| Crystal | Symmetry | System | Theory | Remark | DOS within ~0.4 eV of EF [states/eV per atom] |
|---|---|---|---|---|---|
| BaAg2Al | P63/mmc | In substituting for Ag, 1 in 16 | r2SCAN meta-GGA | - | 0.520 |
| rhombohedral LaNiO3 | - | Hf replacing Ni (HfNi), 12.5% Hf | DFT-LDA | - | 0.341 |
| cubic TaNiCuZn | F-43m, No. 216 | Al replacing Zn (AlZn), 1 in 8 | r2SCAN meta-GGA | - | 0.371 |
| Sc2Rh5CuB2 | P4/mbm | Li substituting for Cu, 1 in 4 | GGA-PBEsol | - | 0.462 |
| monoclinic HfZr2TiC2N2 | C2/m, No. 12 | - | r²SCAN+SOC | - | 0.302 |
| rhombohedral Ca3Pd2 | R-3, No. 148 | neutral B at an interstitial site (B_i), 30-atom cell | GGA-PBEsol | - | 0.456 |
| orthorhombic Ni5In2Sn | Cmmm, No. 65 | - | HSE03 | doubtful: the average over energy may be far from the value at the Fermi level itself, and can even change the other way | 0.426 |
| La2Pd4As3Te | P-4m2 | Bi substituting for As (4-fold site), 8.33% Bi | r2SCAN meta-GGA | - | 0.440 |